First-principles data

Formula  Space group  System  Functional  Result  measured
chalcopyrite AgGaS2  I-42d, No. 122  -  PBE0@PBE  calculated Eg (direct) 2.620 eV  band gap 2.76 eV (298 K)
(110) BiTaO4 surface  I4_1/amd, No. 141  5.3 Å film  PBE  calculated bandgap 3.22 eV  bulk BiTaO4 (phase not stated): band gap 2.7 eV
Ru2PtNi  P3m1  (11-20) surface, 8.1 Å film  LDA  density of states within about 0.2 eV of the Fermi energy 1.499 states/eV per atom  -
(001) Pb3S2Se surface  Immm, No. 71  12.7 Å film  PBEsol  ionization energy 4.53 eV  -